DFT results

Measurements on BaTa2O6 (orthorhombic) find a band gap of 4.1 eV. At the HSE06 level, barium metatantalate [Pbam] shows a calculated band gap E$_g$ of 4.46 eV.

At the HSE06 level, barium manganese titanium oxide (Ba$_4$Mn$_3$TiO$_{12}$) [R$\bar{3}$m] shows a calculated band gap E$_g$ of 3.64 eV.